DFT results

Compound  Symmetry  Case  Method  Remark  Result
Fe3Zn  #166  -  optPBE-vdW  -  magnetization M 0.99 μB/atom
Sn6CSe2  #12  -  PET-OMat-S (machine-learned potential)  -  Hill shear modulus 13.43 GPa; isotropic Young's modulus in the Voigt–Reuss–Hill (VRH) scheme 35.29 GPa; ν_VRH 0.314; polycrystalline longitudinal sound velocity 2.788 km s⁻¹; aggregate shear-wave velocity VS 1.452 km s⁻¹; θD from the mean sound velocity 164.2 K
B4P3As  #156  -  DFT-PBEsol  -  me* 0.34 m_e
GdAu2Mg  #225  -  TASK  -  DOS within ~0.2 eV of EF 0.514 states/eV per atom; mean Fermi velocity ⟨vF⟩ 7.824 10⁵ m/s; spin polarization P close to the Fermi level -2.87 %; maximum local spin moment 6.852 Bohr magnetons
Mn2S3  R-3c  -  r2SCAN+SOC  -  theoretical VBM–CBM gap 0.00 eV
MnAl2GeO6  R3  on the lattice of MnAl2SnO6  DFT-PBEsol  -  Hill shear modulus 85.12 GPa; isotropic Young's modulus in the Voigt–Reuss–Hill (VRH) scheme 216.8 GPa; elastic stiffness coefficient c11 309.8 GPa; elastic stiffness coefficient c12 122.0 GPa; elastic stiffness coefficient c13 72.34 GPa; elastic stiffness coefficient c33 291.7 GPa
FeIr4Mg3  P4/mmm  -  WC  -  magnetization M 0.39 μB/atom
Cs3NaS4  Immm  -  DFT-PBEsol  -  hole effective mass mh* harmonically averaged over directions 1.134 m_e
TlVF8  Amm2  on the lattice of TlNbF8  GW (G0W0 from r2SCAN)  -  optical absorption threshold at 10 per micron 5.666 eV; optical reflectance for 589 nm light 6.732 %; refractive index at 589 nm 1.701; k at 589 nm 0.000; refractive index at 193 nm 2.355; k at 193 nm 0.856
In2O2Te  #139  -  DFT (r2SCAN)  -  V/N 17.7 A^3/atom
C3H3BrN2Se3  #11  -  MACE-MPA-0+D3(BJ) (machine-learned potential)  doubtful: it relaxed to a cell whose proportions differ from the given one's by over 8%  formation energy from the elements 0.17 eV/atom
LaPt2Sn2  #129  -  DFT-PBEsol  -  formation energy from the elements -0.91 eV/atom